Simulation summary

| Compound | Space group | Functional | Lowest zone-center optical phonon frequency (negative if imaginary) [cm⁻¹] |
|---|---|---|---|
| AsAuZr4 | P4/mcc, #124 | DFT (PBEsol) | 74.34 |
| CaGa2GePd | I4mm, #107 | MACE-MPA-0 (machine-learned potential) | 73.02 |
| Ru5ScV4 | P4/mmm, #123 | MACE-MPA-0 (machine-learned potential) | 61.93 |
| AlHRbSb | R3m, #160 | MACE-MPA-0 (machine-learned potential) | 63.50 |
| TaMo10 | C2/m | EAM (force field) | 133.1 |
| AgFe2Pd6 | C2/m, #12 | PET-OMat-S (machine-learned potential) | 77.20 |
| Pb4SnSe2Te3 | Cm | PET-OMAD-S (machine-learned potential) | 32.46 |
| Bi6LaY5 | C2/m, #12 | PET-OMAD-S (machine-learned potential) | 36.60 |
| Ca8Y | I4/mmm, #139 | SevenNet-0 (machine-learned potential) | 75.56 |
| ordered Cd0.25Hg0.25Zn0.5Te | Cm, #8 | DFT (PBEsol) | 21.99 |
| Ag4Al7 | C2/m, #12 | DFT (PBEsol) | 62.60 |
| AlCoRhRu | P3m1, #156 | PET-OMat-S (machine-learned potential) | 94.58 |
| AgAu2Mg2 | P4/mbm, #127 | SevenNet-0 (machine-learned potential) | 34.92 |
| SSeTlY | P6_3mc, #186 | SevenNet-0 (machine-learned potential) | 25.00 |
| Mo8W | I4/mmm, #139 | PET-OMat-S (machine-learned potential) | 118.2 |
| S8Sn2TaTi | P2/m, #10 | rVV10 | -94.99 |
| CrAsTe | Pca21 | PET-OMat-S (machine-learned potential) | 77.16 |
| Br6Li2RbSb | R-3, #148 | DFT (PBEsol) | 39.64 |
| Ga2BiSbO8 | Cmmm | SevenNet-0 (machine-learned potential) | 90.81 |
| AlIn2NP2 | Imm2, #44 | MACE-MPA-0 (machine-learned potential) | 52.70 |
| CaRh2GeP | I4mm | DFT (PBEsol) | 141.4 |
| ordered InGaS2.5Se0.5 | C2, #5 | PET-OMat-S (machine-learned potential) | 49.22 |
| GeMn2Rh3 | Cmmm, #65 | r2SCAN meta-GGA | 103.0 |
| AuHf3Sb2Zr3 | P-62m, #189 | PET-OMat-S (machine-learned potential) | 79.73 |